| Crystal | Symmetry | System | Theory | Remark | Result |
|---|---|---|---|---|---|
| VMoN2 | No. 187 | - | r2SCAN | - | density of states N(E) averaged over approximately E_F ± 0.2 eV 0.468 states/eV per atom; mean carrier speed at the Fermi energy 4.325 10⁵ m/s; G_H 236.1 GPa; aggregate Young's modulus Y (VRH) 581.4 GPa; second-order elastic constant C11 671.5 GPa; second-order elastic constant C12 171.1 GPa |
| WTiTe4 | No. 8 | - | LDA | - | density of states N(E) averaged over approximately E_F ± 0.2 eV 0.661 states/eV per atom |
| Ag | - | (111) in-plane biaxial strain of -0.75% | PBEsol+D3(BJ) | - | density of states N(E) averaged over approximately E_F ± 0.2 eV 0.252 states/eV per atom; mean carrier speed at the Fermi energy 14.44 10⁵ m/s |
| LiNi5 | P-62m | - | r2SCAN | - | density of states N(E) averaged over approximately E_F ± 0.2 eV 1.206 states/eV per atom; spin polarization around the Fermi energy -75.68 %; largest on-site spin moment 0.758 Bohr magnetons |
| WNi2 | No. 63 | (001) in-plane biaxial strain of -2% | PBEsol | - | density of states N(E) averaged over approximately E_F ± 0.2 eV 0.742 states/eV per atom; E_strained − E_unstrained 18.08 meV atom⁻¹; mean in-plane stress σ_∥ (positive = tensile) -12.31 GPa |
| 1T-PdSe2 | - | - | r2SCAN+D3(BJ) | - | density of states N(E) averaged over approximately E_F ± 0.2 eV 0.378 states/eV per atom; mean carrier speed at the Fermi energy 5.370 10⁵ m/s; G_H 24.02 GPa; aggregate Young's modulus Y (VRH) 63.93 GPa; second-order elastic constant C11 147.5 GPa; second-order elastic constant C12 58.85 GPa |
| CuIn4 | No. 229 | - | r2SCAN | - | density of states N(E) averaged over approximately E_F ± 0.2 eV 0.382 states/eV per atom |
| HfPtTe4 | No. 10 | - | rev-vdW-DF2 | - | density of states N(E) averaged over approximately E_F ± 0.2 eV 0.418 states/eV per atom |
| CdMn3Se2Te2 | R3m | at 1.5 GPa | LDA | not the ground state | density of states N(E) averaged over approximately E_F ± 0.2 eV 0.389 states/eV per atom; spin polarization around the Fermi energy -67.67 %; largest on-site spin moment 4.723 Bohr magnetons |
| InSnSb | No. 107 | lattice fixed to that of InSnBi | HSE06 | - | density of states N(E) averaged over approximately E_F ± 0.2 eV 0.464 states/eV per atom |
| Pu4As3P | No. 221 | (001) in-plane biaxial strain of +1% | AM05 | - | density of states N(E) averaged over approximately E_F ± 0.2 eV 3.907 states/eV per atom; spin polarization around the Fermi energy 97.58 %; largest on-site spin moment 4.914 Bohr magnetons |
| CrRu2Pt6 | No. 12 | - | r2SCAN | not the ground state; doubtful | density of states N(E) averaged over approximately E_F ± 0.2 eV 1.090 states/eV per atom; spin polarization around the Fermi energy 11.28 %; largest on-site spin moment 3.021 Bohr magnetons |
| Pb2CaNSb | No. 123 | - | vdW-DF-C09 | - | density of states N(E) averaged over approximately E_F ± 0.2 eV 0.386 states/eV per atom |
| Sc2Si3Ge | Pm | - | PBEsol | doubtful: it relaxed to a cell whose proportions differ from the given one's by over 8% | density of states N(E) averaged over approximately E_F ± 0.2 eV 0.353 states/eV per atom |
| Co2NiAg3 | No. 156 | (0001) plane strained biaxially by +2%, remaining dimensions unchanged | r2SCAN | - | density of states N(E) averaged over approximately E_F ± 0.2 eV 0.722 states/eV per atom; spin polarization around the Fermi energy -60.95 %; largest on-site spin moment 2.047 Bohr magnetons |
| CaHf2Pt3 | No. 123 | - | AM05 | - | density of states N(E) averaged over approximately E_F ± 0.2 eV 0.591 states/eV per atom |
| Fe5GaGe2 | No. 139 | - | PBEsol | - | density of states N(E) averaged over approximately E_F ± 0.2 eV 0.559 states/eV per atom; spin polarization around the Fermi energy 22.90 %; largest on-site spin moment 2.379 Bohr magnetons; magneto-crystalline anisotropy energy per atom (positive values indicate an easy axis) -0.008 meV atom⁻¹; magnetocrystalline anisotropy energy per unit volume (positive values favor an easy axis) -0.118 MJ/m³; m_L (most magnetic element) 0.008 Bohr magnetons |
| InPbSb | No. 186 | lattice fixed to that of InSnSb | r2SCAN+rVV10 | - | density of states N(E) averaged over approximately E_F ± 0.2 eV 0.368 states/eV per atom |
| W3Pt | No. 223 | (001) in-plane biaxial strain of +1% | r2SCAN | - | density of states N(E) averaged over approximately E_F ± 0.2 eV 0.888 states/eV per atom; E_strained − E_unstrained 6.486 meV atom⁻¹; mean in-plane stress σ_∥ (positive = tensile) 6.505 GPa |
| Ta5Al | No. 12 | - | r2SCAN | - | density of states N(E) averaged over approximately E_F ± 0.2 eV 0.731 states/eV per atom |
| NiB4 | R-3m | +0.8% biaxial strain in the (0001) plane | LDA | - | density of states N(E) averaged over approximately E_F ± 0.2 eV 0.177 states/eV per atom; E_strained − E_unstrained 1.189 meV atom⁻¹; mean in-plane stress σ_∥ (positive = tensile) 3.433 GPa |
| IrCuMgGa | I-4m2 | - | r2SCAN | - | density of states N(E) averaged over approximately E_F ± 0.2 eV 0.329 states/eV per atom; mean carrier speed at the Fermi energy 7.695 10⁵ m/s |
| Sr3Ga | P4/mmm | - | r2SCAN | - | density of states N(E) averaged over approximately E_F ± 0.2 eV 0.860 states/eV per atom; G_H 12.20 GPa; aggregate Young's modulus Y (VRH) 30.05 GPa; second-order elastic constant C11 41.04 GPa; second-order elastic constant C12 5.19 GPa; second-order elastic constant C13 12.49 GPa |
| PtTa2S4Se2 | No. 12 | - | TM | - | density of states N(E) averaged over approximately E_F ± 0.2 eV 0.146 states/eV per atom |